First-principles data

Q: What does r2SCAN+rVV10 with HSE06 band edges give for GeTe(110) [Fm-3m] covered by Cu2SnS3(010) [Cc]?
A: The valence band offset ΔEv (positive if lower in GeTe) is -1.01 eV and the conduction band offset ΔEc (positive if lower in GeTe) is -0.688 eV.